CaAl2O4 (space group P21/c), (110) surface; r²SCAN; specific surface energy 1.50 J/m^2
ZnBe2Te3 (space group Cc); r²SCAN; volume per atom 24.5 Å³/atom
NaSrP (space group P-62m); r²SCAN; ρ_calc 3.09 g/cm3; formation energy with respect to competing phases -81 meV atom⁻¹; E_coh per atom 3.07 eV/atom
Ba2InNbO6 (space group Fm-3m); r²SCAN; magnetization M 0.00 μB per atom